Within GGA-PBE, Mg₂VNi₃Sb₃ in Imm2, No. 44 is found to have a calculated E_g of 0.30 eV. HgB₂S₄ in I4̄, No. 82 was studied in r²SCAN, where its net magnetic moment μ equals 0.00 μB/atom. MgGaBiTe in Pmm2, No. 25 was studied in r2SCAN+rVV10, where its mass density equals 5.51 g/cm3 and its cohesive energy (E_coh) equals 2.93 eV/atom. Ra₂LuBiO₆ in Fm3̄m, No. 225 was studied in HSE, where its calculated lowest direct bandgap equals 3.22 eV. ZnPtO₃ in R3c, No. 161 was studied in vdW-DF-cx, where its net magnetic moment μ equals 0.00 μB/atom. KCuZrSe₃ in Cmcm, No. 63 was studied in GGA-PBE, where its average volume per atom equals 24.9 Å^3/atom. Li₄NCl in R3̄m, No. 166 was studied in r2SCAN+rVV10, where its average volume per atom equals 12.3 Å^3/atom. Li₅V₃O₈ in C2, No. 5 was studied in r²SCAN, where its average volume per atom equals 8.4 Å^3/atom. Within r²SCAN, LuHfNbO₆ in P1, No. 1 is found to have a formation energy per atom of -3.50 eV/atom. Within r²SCAN, Cs₂BaTa₂O₇ in I4/mmm, No. 139 is found to have a compression modulus of 69 GPa. ZnNH in Pmn2₁, No. 31 was studied in r²SCAN, where its formation energy per atom equals -0.17 eV/atom. Within r2SCAN+U+rVV10 fit to orders, VF₄ in Cmce, No. 64 is found to have a magnon bandwidth from energy mapping of 33 meV, a Curie-Weiss temperature from energy mapping of -67 K and a spin-wave speed c from a spin model fitted to the energies of magnetic orderings of 13.5 km s⁻¹.